methylated amorphous SiO2 (a model of SiOCH), with 2.8 Si-CH3 and 1.4 OH per nm², reaction O-H* + Ru(EtCp)2 → O-Ru(EtCp)* + EtCpH (Ru(EtCp)2 = bis(ethylcyclopentadienyl)ruthenium) at a full inhibitor layer of bis(dimethylamino)dimethylsilane (bound by SiMe2(NMe2)2 + H* → SiC4H12N* + C2H7N; 0.7 per nm²), 1.45 nm² cell, gas at 10 Pa | transition-state theory on rev-vdW-DF2//r²SCAN+rVV10 (remark: not checked against measurements; an unconfirmed saddle; one patch of a glass that a learned potential made; the slab may have a lower form; with estimated vibrations) | Arrhenius activation energy of the reaction from the adsorbed state (250 °C) 2.27 eV | log10 of the rate constant of the reaction from the adsorbed state in s⁻¹ (250 °C) -8.7 | log10 of the reverse rate constant in s⁻¹ (250 °C) 7.9 | log10 of the reaction probability per collision (250 °C) -22.6